DFT results

compound, system, method, remark, result
amorphous SiO2 with 4.1 OH/nm², "tricarbonyl(trimethylenemethane)ruthenium adsorbed on a full inhibitor layer of 1,3-dimethylimidazol-2-ylidene (bound by IMe + H* → C5H9N2*; 0.7 per nm²), 1.45 nm² cell, gas at 10 Pa", transition-state theory on HSE06-D3(BJ)//r²SCAN+rVV10, not checked against measurements; one patch of a glass that a learned potential made; the slab has a lower form; with estimated vibrations, "log10(equilibrium coverage) of the molecularly adsorbed species at 250 °C, as a fraction of sites and with reactions neglected -7.4"
one F atom replacing one O atom in amorphous In-Ga-Zn oxide (In:Ga:Zn atomic ratio 2:1:2), "charge +1, as a fluoride ion, with F bonded to Zn at 1.92 Å, In at 2.26 Å, In at 2.39 Å", DFT (r2SCAN), a learned potential made the glass, highest harmonic wavenumber of the defect with the host atoms frozen 435 1/cm; Bader charge of that F -0.79 e